ωB97X-D3(BJ) run on transition state of the gas-phase ligand exchange Al(CH3CH(CH3)O)(CH3)2 + SiCl(CH3)3 → Al(CH3)2Cl + Si(CH3)3(OCH(CH3)2), singlet reaction channel finished: breaking Al–O bond length = 1.80 angstrom, Mayer bond order of the breaking Al–O bond = 0.71, breaking Si–Cl bond length = 2.28 angstrom, Mayer bond order of the breaking Si–Cl bond = 0.70, distance between the Al and Cl atoms of the bond being made = 2.30 angstrom, Al–Cl Mayer bond order (forming bond) = 0.56